crystal, space group, functional, remark, result
Zr₂AlKO₆, "Pmmm, #47", r2SCAN, -, electron band mass 0.65 m0
ZrTi₃O₈, "P4̄2m, #111", PBEsol, doubtful; without LO-TO splitting, ω_max(Γ) 768 cm-1